{"formula": "Re5 W3 Zr4", "sg": "No. 166", "case": "(40-41) slab", "xc": "r²SCAN", "surface energy γ [J/m²]": 3.05}
{"formula": "Cu1 Rb5 Sb2", "sg": "No. 166", "case": "(10-11) slab", "xc": "HSE06, as a correction to r2SCAN+rVV10", "ionization energy of the lowest-energy surface (HSE06) [eV]": 2.03, "EA (HSE06) [eV]": 0.65}